Simulation summary

- SnSi4 (space group Imma), neutral Si vacancy (site 4 of 4), 50-atom cell, Si-rich: HSE06 (remark: doubtful: it includes the strain energy of another functional's geometry) formation energy 2.54 eV
- NbWMo2Se8 (space group Imm2): rVV10 density of states within about 0.4 eV of the Fermi level 0.316 states/eV per atom